Relaxed structures from a DFT study of the reaction SiH3CH3* → CH3* + SiH3* on Si-terminated tetragonal MoSi2(112) precovered with 9.7 CO per nm²

They can include metastable forms and reference structures, such as a clean host or a free molecule. Learned potentials proposed many of the starting structures, and made any amorphous part.

A slab (C12Mo24O12Si60), relaxed in rev-vdW-DF2 with the first 48 atoms held:
108
Lattice="12.8556 0 0 -3.222 9.6417 0 0 0 25" pbc="T T F"
Si 3.178 3.18 6
Si 9.606 3.18 6
Si -0.039 6.394 6
Si 6.389 6.394 6
Si 3.172 9.608 6
Si 9.6 9.608 6
Si 5.609 2.397 6.673
Si 12.036 2.397 6.673
Si 2.392 5.611 6.673
Si 8.82 5.611 6.673
Si -0.825 8.825 6.673
Si 5.603 8.825 6.673
Mo 1.581 1.583 7.321
Mo 8.009 1.583 7.321
Mo 4.793 4.797 7.321
Mo 11.22 4.797 7.321
Mo 1.576 8.011 7.321
Mo 8.004 8.011 7.321
Si 3.982 0.769 7.968
Si 10.41 0.769 7.968
Si 0.765 3.983 7.968
Si 7.193 3.983 7.968
Si 3.977 7.197 7.968
Si 10.404 7.197 7.968
Si 3.196 3.199 8.641
Si 9.624 3.199 8.641
Si -0.02 6.413 8.641
Si 6.407 6.413 8.641
Si 3.191 9.627 8.641
Si 9.619 9.627 8.641
Mo 5.597 2.385 9.289
Mo 12.024 2.385 9.289
Mo 2.38 5.599 9.289
Mo 8.808 5.599 9.289
Mo -0.836 8.813 9.289
Mo 5.591 8.813 9.289
Si 1.57 1.571 9.937
Si 7.997 1.571 9.937
Si 4.781 4.785 9.937
Si 11.209 4.785 9.937
Si 1.564 7.999 9.937
Si 7.992 7.999 9.937
Si 4 0.787 10.609
Si 10.428 0.787 10.609
Si 0.784 4.001 10.609
Si 7.212 4.001 10.609
Si 3.995 7.215 10.609
Si 10.423 7.215 10.609
Mo 9.617 9.634 11.248
Mo 3.176 3.218 11.319
Mo 9.594 3.172 11.322
Mo -0.04 6.383 11.326
Mo 6.408 6.41 11.298
Mo 3.176 9.597 11.274
Si 5.525 8.9 11.806
Si 5.622 2.36 11.919
Si 11.993 2.374 11.91
Si 2.377 5.622 11.856
Si 8.825 5.553 11.916
Si -0.829 8.819 11.941
Si 8.219 8.026 12.404
Si 4.866 4.8 12.543
Si 1.602 1.539 12.607
Si 11.202 4.818 12.686
Si 1.622 8.042 12.651
Si 7.972 1.511 12.79
Mo 4.015 0.807 13.142
Mo 10.409 0.682 13.261
Mo 4.034 7.159 13.337
Mo -2.38 7.262 13.332
Mo 7.237 4.005 13.38
Mo 0.771 4.064 13.359
Si 0.067 6.499 13.839
Si 6.376 7.796 13.784
Si 3.105 3.032 13.871
Si 9.774 3.154 13.861
Si 3.114 9.64 13.938
Si -0.454 2.058 14.347
Si 2.822 5.304 14.436
Si 8.165 6.247 14.396
Si 9.394 9.345 14.453
Si 5.444 2.526 14.625
Si -0.831 9.128 14.65
Si 5.664 5.495 14.92
C 9.657 0.481 15.112
C 7.877 3.561 15.244
C 10.601 6.512 15.191
C 3.933 7.851 15.24
C 0.399 4.351 15.304
C 0.36 7.828 15.447
C 11.092 2.769 15.623
C 6.107 1.062 15.701
C 5.057 3.873 16.049
C -2.286 9.615 16.035
C 7.183 6.331 16.102
O 9.243 0.387 16.193
C 2.781 5.424 16.313
O 10.687 6.133 16.289
O 8.075 3.39 16.383
O 1.004 7.632 16.426
O 4.019 8.018 16.392
O 0.24 4.491 16.451
O 10.758 2.8 16.745
O 6.058 0.717 16.831
O 0.993 0.358 17.155
O 4.938 3.724 17.223
O 7.228 6.756 17.207
O 2.852 5.481 17.451
